Calculated properties

Y₃TaPt₁₂ in P4/mmm, neutral yttrium monovacancy (V(Y)) (site 2 of 2), 32-atom host supercell
functional: HSE06
density of states within about 0.4 eV of the Fermi level: 0.483 states/eV per atom

Ti₂Mo₃Si₃ in Ibam
functional: r2SCAN+D3(BJ)
formation energy: -0.66 eV per atom

chalcopyrite silver gallium sulfide in I-42d, tellurium-for-gallium substitution (Te(Ga)), 1 of 8 replaced
functional: r2SCAN
lattice constant a: 5.738 Å
lattice constant c: 10.68 Å
mean distance from the doped site to its 4 nearest neighbours: 2.679 Å
change in volume per atom: 2.042 %

hexagonal perovskite Ba₅Nb₄O₁₅, vanadium-for-niobium substitution (6-fold site), 1 of 4 replaced
functional: HSE06
calculated widest gap near the Fermi level: 3.263 eV
calculated gap between filled and empty levels: 3.263 eV
measured: undoped Ba5Nb4O15 (layered perovskite, P-3m1): band gap 3.85 eV

Sc₂Cr₂CSi₂ in C2/m, (100) facet, 8.5 Å slab
functional: vdW-DF-cx
magnetic moment: 0.42 μB per atom

In6GaN7 in R-3
functional: HSE06
calculated widest gap near the Fermi level: 1.147 eV
calculated gap between filled and empty levels: 1.147 eV

In₆P₂As₃Sb in P2/m
functional: PBEsol
remark: without LO-TO splitting
highest zone-center phonon: 211 cm⁻¹

RuPd₇ in Fm-3m, nickel-for-ruthenium substitution (Ni(Ru)), 1 of 4 replaced
functional: r2SCAN
density of states within about 0.4 eV of the Fermi level: 1.592 states/eV per atom

Sc₈C₃N in R-3m, neutral scandium monovacancy (V(Sc)) (next to 2 C and 1 N), 24-atom host supercell
functional: r2SCAN
density of states within about 0.4 eV of the Fermi level: 0.621 states/eV per atom

Fe₂Ir in Cmcm, (001) facet, 8.0 Å slab
functional: PBEsol
remark: not the ground state; doubtful
surface energy: 2.75 J/m²

RbScIn₂Cl₆ in R3, neutral indium monovacancy (V(In)) (site 1 of 2), 30-atom host supercell
functional: HSE06
calculated widest gap near the Fermi level: 2.176 eV
calculated gap between filled and empty levels: 1.213 eV
net spin moment of the cell: 1 μB
largest spin moment on one atom: 0.389 μB

La₃ZnN in R-3c
functional: SevenNet-l3i5 (machine-learned potential)
remark: without LO-TO splitting
highest zone-center phonon: 326 cm⁻¹

RuB, (11-20) film, about 7 Å thick, with Co for the outermost Ru
functional: r2SCAN
density of states within about 0.2 eV of the Fermi level: 0.264 states/eV per atom
spin polarisation near the Fermi level: -10.59 %
largest spin moment on one atom: 1.001 μB

Ge₅Te₆ in C2/m, neutral interstitial hydrogen (Hᵢ), Ge-rich environment, 33 atoms per supercell
functional: rVV10
formation energy: 0.49 eV

ZnGa2SnO6 in P-3m1, neutral Sn-on-Ga antisite, 40-atom cell, from the pure elements
functional: r2SCAN
remark: doubtful
formation energy: 2.21 eV

SrCaSSe in R3m, neutral strontium monovacancy (V(Sr)), 28-atom host supercell
functional: r2SCAN+D4
remark: doubtful: the moment doesn't fit the electron count, so bands are partly filled on this k-mesh
calculated widest gap near the Fermi level: 2.710 eV
calculated gap between filled and empty levels: 0.000 eV

Hf6FeGe2 in P31m
functional: r2SCAN
lattice constant a: 7.522 Å
lattice constant c: 3.461 Å

ordered Cd₀.₇₅Zn₀.₂₅S in Cc, neutral interstitial hydrogen (Hᵢ), 32-atom host supercell
functional: HSE06
calculated widest gap near the Fermi level: 2.160 eV
calculated gap between filled and empty levels: 0.000 eV

tetragonal yttrium dicarbide, silicon-for-carbon substitution (Si(C)), 1 of 16 replaced
functional: SCAN+rVV10
density of states within about 0.4 eV of the Fermi level: 0.256 states/eV per atom

CaCu₃AuAl₈ in C2/m
functional: PBEsol
density of states within about 0.4 eV of the Fermi level: 0.237 states/eV per atom

Co₄B₆O₁₃ in I-43m, copper-for-cobalt substitution (Cu(Co)), 1 of 8 replaced
functional: r2SCAN
remark: not the ground state
calculated widest gap near the Fermi level: 1.413 eV
calculated gap between filled and empty levels: 0.057 eV

K₂TaNbO₆ in Cm, titanium-for-niobium substitution (Ti(Nb)), 1 of 4 replaced
functional: r2SCAN
substitution energy: 1.63 eV

beta-strontium orthosilicate in P2₁/c, sodium-for-strontium substitution (Na(Sr)) (8-fold site), 1 of 8 replaced
functional: HSE06
calculated widest gap near the Fermi level: 4.166 eV
calculated gap between filled and empty levels: 1.755 eV
net spin moment of the cell: 1 μB
largest spin moment on one atom: 0.389 μB

Mg₃S₂Se in Immm, (010) facet, 5.3 Å slab
functional: HISS
ionization energy: 6.08 eV

NbSi₇C₈ in P-4m2
functional: PBEsol+DMFT
largest lasting moment of a d shell in the paramagnet: 0.352 μB
largest instantaneous moment of a d shell: 1.634 μB

Sn2BiSbSe5 in Cm, neutral Se vacancy (site 4 of 5), 36-atom cell
functional: r2SCAN+D3(BJ)
calculated gap between filled and empty levels: 0.000 eV

LaY₄As₅ in C2/m
functional: r2SCAN
density of states within about 0.2 eV of the Fermi level: 0.070 states/eV per atom

VCuAl in I4mm
functional: PBEsol+DMFT
largest lasting moment of a d shell in the paramagnet: 0.358 μB
largest instantaneous moment of a d shell: 1.946 μB

TaRhAl₂ in P4/mmm, (110) facet, 8.3 Å slab
functional: PBEsol
surface energy: 2.21 J/m²

Ti₂Al in P-62m, (10-10) facet, 17.3 Å slab
functional: MEAM (force field)
surface energy: 1.90 J/m²

Ru₅Ir₄ in I4/mmm, (100) facet, 8.0 Å slab
functional: LDA
remark: doubtful: it includes the strain energy of another functional's geometry
surface energy: 3.90 J/m²

TiCoPtGa in I-4m2, (100) facet, 7.7 Å slab
functional: r2SCAN
calculated band gap: 0.00 eV